WPt₆Au (P4/mmm, no. 123) / r²SCAN / Im ε_inter at ħω = 0.5 eV: 71 / Im ε_inter at ħω = 0.75 eV: 68 / Im ε_inter at ħω = 1 eV: 58 / Im ε_inter at ħω = 1.25 eV: 54 / Im ε_inter at ħω = 1.5 eV: 57 / Im ε_inter at ħω = 2 eV: 45
Mg₂PtIn (P6₃/mmc, no. 194) / r²SCAN / Im ε_inter at ħω = 0.5 eV: 30 / Im ε_inter at ħω = 0.75 eV: 29 / Im ε_inter at ħω = 1 eV: 17 / Im ε_inter at ħω = 1.25 eV: 10 / Im ε_inter at ħω = 1.5 eV: 9.7 / Im ε_inter at ħω = 2 eV: 20
MoAl (Fd3̄m, no. 227) / r²SCAN / Im ε_inter at ħω = 0.5 eV: 67 / Im ε_inter at ħω = 0.75 eV: 64 / Im ε_inter at ħω = 1 eV: 51 / Im ε_inter at ħω = 1.25 eV: 50 / Im ε_inter at ħω = 1.5 eV: 39 / Im ε_inter at ħω = 2 eV: 18
Sr₂Pt₃Zn₄Al (P4̄m2, no. 115) / r²SCAN / Im ε_inter at ħω = 0.5 eV: 90 / Im ε_inter at ħω = 0.75 eV: 54 / Im ε_inter at ħω = 1 eV: 36 / Im ε_inter at ħω = 1.25 eV: 21 / Im ε_inter at ħω = 1.5 eV: 19 / Im ε_inter at ħω = 2 eV: 15
ScMgPt6 (P4/mmm) / r²SCAN / Im ε_inter at ħω = 3 eV: 15 / Im ε_inter at ħω = 5 eV: 9.2
NiRhO₄ (P2/m, no. 10) / r²SCAN+U / Im ε_inter at ħω = 3 eV: 5.3 / Im ε_inter at ħω = 5 eV: 6.8
La2Au3SnGe4 (P-4m2) / r²SCAN / Im ε_inter at ħω = 0.5 eV: 66 / Im ε_inter at ħω = 0.75 eV: 48 / Im ε_inter at ħω = 1 eV: 39 / Im ε_inter at ħω = 1.25 eV: 33 / Im ε_inter at ħω = 1.5 eV: 28 / Im ε_inter at ħω = 2 eV: 24
MgNi₂Zn (P4/mmm, no. 123) / r²SCAN / Im ε_inter at ħω = 0.5 eV: 98 / Im ε_inter at ħω = 0.75 eV: 44 / Im ε_inter at ħω = 1 eV: 32 / Im ε_inter at ħω = 1.25 eV: 26 / Im ε_inter at ħω = 1.5 eV: 21 / Im ε_inter at ħω = 2 eV: 13
Pt₄CuZn₈ (Pmm2, no. 25) / r²SCAN / Im ε_inter at ħω = 3 eV: 10 / Im ε_inter at ħω = 5 eV: 7.7
CaRh₄P₂ (P4₂/mnm, no. 136) / r²SCAN / Im ε_inter at ħω = 0.5 eV: 58 / Im ε_inter at ħω = 0.75 eV: 41 / Im ε_inter at ħω = 1 eV: 34 / Im ε_inter at ħω = 1.25 eV: 29 / Im ε_inter at ħω = 1.5 eV: 31 / Im ε_inter at ħω = 2 eV: 30
TaW₄Mo₃ (Pmmm, no. 47) / r²SCAN / Im ε_inter at ħω = 3 eV: 24 / Im ε_inter at ħω = 5 eV: 23
HfVB₄ (Immm, no. 71) / r²SCAN / Im ε_inter at ħω = 0.5 eV: 29 / Im ε_inter at ħω = 0.75 eV: 31 / Im ε_inter at ħω = 1 eV: 26 / Im ε_inter at ħω = 1.25 eV: 24 / Im ε_inter at ħω = 1.5 eV: 23 / Im ε_inter at ħω = 2 eV: 18
MgPd₄Sn₅ (C2/m, no. 12) / r²SCAN / Im ε_inter at ħω = 3 eV: 10 / Im ε_inter at ħω = 5 eV: 8.1
Ti₃MoPt (Cmcm, no. 63) / r²SCAN / Im ε_inter at ħω = 3 eV: 22 / Im ε_inter at ħω = 5 eV: 9.1
La3Y4S8 (C2/m) / r²SCAN / Im ε_inter at ħω = 0.5 eV: 11 / Im ε_inter at ħω = 0.75 eV: 7.1 / Im ε_inter at ħω = 1 eV: 6.0 / Im ε_inter at ħω = 1.25 eV: 2.7 / Im ε_inter at ħω = 1.5 eV: 1.5 / Im ε_inter at ħω = 2 eV: 1.6
Ba5Pt2Zn5 (C2/m) / r²SCAN / Im ε_inter at ħω = 0.5 eV: 53 / Im ε_inter at ħω = 0.75 eV: 40 / Im ε_inter at ħω = 1 eV: 29 / Im ε_inter at ħω = 1.25 eV: 21 / Im ε_inter at ħω = 1.5 eV: 17 / Im ε_inter at ħω = 2 eV: 10
Zr₇PS₁₂ (R3̄, no. 148) / r²SCAN / Im ε_inter at ħω = 0.5 eV: 3.7 / Im ε_inter at ħω = 0.75 eV: 2.2 / Im ε_inter at ħω = 1 eV: 1.4 / Im ε_inter at ħω = 1.25 eV: 1.7 / Im ε_inter at ħω = 1.5 eV: 2.6 / Im ε_inter at ħω = 2 eV: 5.2
LaPt₂Ga (Pnma, no. 62) / r²SCAN / Im ε_inter at ħω = 0.5 eV: 59 / Im ε_inter at ħω = 0.75 eV: 35 / Im ε_inter at ħω = 1 eV: 30 / Im ε_inter at ħω = 1.25 eV: 25 / Im ε_inter at ħω = 1.5 eV: 19 / Im ε_inter at ħω = 2 eV: 26
ScRh6Si4 (P-6m2) / r²SCAN / Im ε_inter at ħω = 3 eV: 14 / Im ε_inter at ħω = 5 eV: 9.8
V₆AlGe (Pm3̄, no. 200) / r²SCAN / Im ε_inter at ħω = 3 eV: 20 / Im ε_inter at ħω = 5 eV: 9.9
ScHfRhZn (P4mm) / r²SCAN / Im ε_inter at ħω = 3 eV: 9.1 / Im ε_inter at ħω = 5 eV: 12
Ca₂MgPd₄Sn₃ (P4̄m2, no. 115) / r²SCAN / Im ε_inter at ħω = 0.5 eV: 68 / Im ε_inter at ħω = 0.75 eV: 44 / Im ε_inter at ħω = 1 eV: 29 / Im ε_inter at ħω = 1.25 eV: 21 / Im ε_inter at ħω = 1.5 eV: 15 / Im ε_inter at ħω = 2 eV: 7.7
LaFeCoP₂ (I4̄m2, no. 119) / r²SCAN / Im ε_inter at ħω = 3 eV: 8.4 / Im ε_inter at ħω = 5 eV: 11
Rh₃AuB (R3̄m, no. 166) / r²SCAN / Im ε_inter at ħω = 0.5 eV: 166 / Im ε_inter at ħω = 0.75 eV: 67 / Im ε_inter at ħω = 1 eV: 38 / Im ε_inter at ħω = 1.25 eV: 28 / Im ε_inter at ħω = 1.5 eV: 25 / Im ε_inter at ħω = 2 eV: 17
C15 NpFe₂ / r²SCAN / Im ε_inter at ħω = 3 eV: 20 / Im ε_inter at ħω = 5 eV: 9.0
tongbaite (Cr₃C₂) / r²SCAN / Im ε_inter at ħω = 3 eV: 22 / Im ε_inter at ħω = 5 eV: 12
Y₂Ru₃IrGe₄ (P4̄m2, no. 115) / r²SCAN / Im ε_inter at ħω = 3 eV: 10 / Im ε_inter at ħω = 5 eV: 8.5
Pt₂ZnAl (P4/mmm, no. 123) / r²SCAN / Im ε_inter at ħω = 0.5 eV: 18 / Im ε_inter at ħω = 0.75 eV: 14 / Im ε_inter at ħω = 1 eV: 14 / Im ε_inter at ħω = 1.25 eV: 13 / Im ε_inter at ħω = 1.5 eV: 11 / Im ε_inter at ħω = 2 eV: 8.8
Au2SbSe (Cm) / r²SCAN / Im ε_inter at ħω = 3 eV: 15 / Im ε_inter at ħω = 5 eV: 7.6
Y₄GeS₃ (R3̄m, no. 166) / r²SCAN / Im ε_inter at ħω = 3 eV: 5.2 / Im ε_inter at ħω = 5 eV: 4.9
MgAg3Al3 (R-3) / r²SCAN / Im ε_inter at ħω = 0.5 eV: 41 / Im ε_inter at ħω = 0.75 eV: 15 / Im ε_inter at ħω = 1 eV: 15 / Im ε_inter at ħω = 1.25 eV: 11 / Im ε_inter at ħω = 1.5 eV: 10 / Im ε_inter at ħω = 2 eV: 16
CrB-type ThPt / r²SCAN / Im ε_inter at ħω = 0.5 eV: 55 / Im ε_inter at ħω = 0.75 eV: 34 / Im ε_inter at ħω = 1 eV: 31 / Im ε_inter at ħω = 1.25 eV: 25 / Im ε_inter at ħω = 1.5 eV: 21 / Im ε_inter at ħω = 2 eV: 14